Calculated properties

V2B3 (No. 63) by r2SCAN+SOC (remark: doubtful: it includes the strain energy of another functional's geometry) → formation energy -0.85 eV per atom [lab value: formation enthalpy -345.18 kJ/mol (298 K)]
CaNiSnGe2 (No. 107) by TM (remark: doubtful: it includes the strain energy of another functional's geometry) → formation energy -0.44 eV per atom
ZrMoSe4 (Cm) by r2SCAN+D3(BJ) → formation energy -0.97 eV per atom
Nb2CoIrNi8 (No. 115), superlattice with 1/1 periodicity by r²SCAN → formation energy -0.23 eV per atom
RbCuC2 (No. 123) by r2SCAN+D3(BJ) (remark: doubtful: it includes the strain energy of another functional's geometry) → formation energy 0.25 eV per atom
RhSnPb (No. 32), superlattice with 2/2 periodicity by PBEsol → formation energy -0.26 eV per atom
Y2H2ClI3 (No. 156) by rVV10 → formation energy -1.59 eV per atom
TaTiSi (No. 127), superlattice with 1/1 periodicity by PBEsol → formation energy -0.70 eV per atom
ordered SrSbO2Br0.5Cl0.5 (No. 6), superlattice with 1/1 periodicity by HSE06 → formation energy -2.11 eV per atom
Nb2NiPt (No. 25), superlattice with 3/3 periodicity by PBEsol → formation energy -0.40 eV per atom
LaCuAu2 (Cmcm) by vdW-DF3-opt2 (remark: doubtful: it includes the strain energy of another functional's geometry) → formation energy -0.52 eV per atom
Ta4VWMn2 (No. 123), superlattice with 1/1 periodicity by r²SCAN → formation energy -0.05 eV per atom
ordered Pd2Al1.5Ga1.5 (No. 10), superlattice with 1/1 periodicity by SOGGA (remark: doubtful: it includes the strain energy of another functional's geometry) → formation energy -0.66 eV per atom
Hf4MnFeIr2 (No. 123), superlattice with 1/1 periodicity by LDA → formation energy -0.63 eV per atom
WRh2Cu (No. 139) by PBEsol → formation energy -0.15 eV per atom
LaCePt8 (No. 123), superlattice with 1/1 periodicity by r²SCAN → formation energy -0.60 eV per atom